Simulation summary

When the (100) surface of HfO2 in P42/nmc (5.4 Å film) is calculated with DFT (PBE), the average nearest-neighbor distance is 2.062 Å, the slab thickness d between the centres of the outermost atoms is 3.873 Å and the min. internuclear distance is 2.041 Å. When the (11-20) surface of ScIn2GaO6 in P-6m2 (5.1 Å film) is calculated with DFT (PBE), the average nearest-neighbor distance is 1.977 Å, the slab thickness d between the centres of the outermost atoms is 3.660 Å and the min. internuclear distance is 1.857 Å. We ran DFT (PBEsol) on rhombohedral Ga<sub>4</sub>P<sub>2</sub>AsSb(11-20) surface in R3m, No. 160 (10.0 Å film) and found that its average nearest-neighbor distance is 2.401 Å, its slab thickness d between the centres of the outermost atoms is 9.234 Å and its min. internuclear distance is 2.310 Å. When the (111) surface plane of vacancy-ordered double perovskite rubidium hexachlorotitanate(IV) (5.9 Å film) is calculated with DFT (PBE), the average nearest-neighbor distance is 2.602 Å, the slab thickness d between the centres of the outermost atoms is 2.738 Å and the min. internuclear distance is 2.367 Å. When FeB-type titanium monosilicide(010) surface in Pnma, No. 62 (3.6 Å film) is calculated with DFT (PBEsol), the average nearest-neighbor distance is 2.470 Å, the slab thickness d between the centres of the outermost atoms is 2.097 Å and the min. internuclear distance is 2.383 Å. When beta-moly disilicide(0001) surface in P6<sub>2</sub>22, No. 180 (6.6 Å film) is calculated with DFT (PBEsol), the average nearest-neighbor distance is 2.510 Å, the slab thickness d between the centres of the outermost atoms is 4.439 Å and the min. internuclear distance is 2.448 Å. We ran DFT (PBEsol) on tetragonal LaFeSi(100) surface in P4/nmm, No. 129 (10.1 Å film) and found that its average nearest-neighbor distance is 2.445 Å, its slab thickness d between the centres of the outermost atoms is 8.639 Å and its min. internuclear distance is 2.255 Å. We ran DFT (r2SCAN) on the (110) surface of chalcopyrite AgGaS2 in I-42d (6.1 Å film) and found that its average nearest-neighbor distance is 2.283 Å, its slab thickness d between the centres of the outermost atoms is 4.861 Å and its min. internuclear distance is 2.161 Å.